First-principles data

ScZrTiReOs$_{2}$ [P4mm], partner: MgO(001) | r2SCAN+rVV10 | r2SCAN+rVV10 work of adhesion to MgO(001) 2.08 J m-2
Al(100) (Fm$\bar{3}$m)/CoCr$_{2}$O$_{4}$(110) (Fd$\bar{3}$m) contact | r2SCAN+rVV10 with HSE06 band edges (remark: this method failed a lab check: a barrier's change between two metals on one substrate) | n-type barrier height 1.56 eV | p-type barrier height 2.30 eV
R-3c Al2O3(0001) on C2/c Y2SiO5(11-1) | r2SCAN+rVV10 | work of separation per unit area 2.00 J m-2 | minimum distance across the interface d$_{min}$ 1.73 Å | interface dipole (ID) 0.273 eV
RbBr(100) (Fm$\bar{3}$m)/TiO$_{2}$(112) (I4$_{1}$/amd) stack | r2SCAN+rVV10 | work of separation per unit area 0.236 J m-2 | minimum distance across the interface d$_{min}$ 2.57 Å | interface dipole (ID) -1.16 eV
MnFe$_{6}$CoRhPt [P4mm], (110)-oriented surface | r2SCAN meta-GGA | specific surface energy 2.3 J m-2
Im-3m Fe(110) on P42/mnm ZnF2(101), fit 3 | r2SCAN+rVV10 (remark: this method failed a lab check: work of separation) | work of separation per unit area 1.27 J m-2
Pt(111) (Fm$\bar{3}$m)/BaZrO$_{3}$(110) (Pm$\bar{3}$m) stack, fit 3 | r2SCAN+rVV10 (remark: this method failed a lab check: work of separation) | work of separation per unit area 1.55 J m-2
Hf$_{3}$TaN [Pm$\bar{3}$m] | r2SCAN meta-GGA | formation energy per atom -0.8 eV atom⁻¹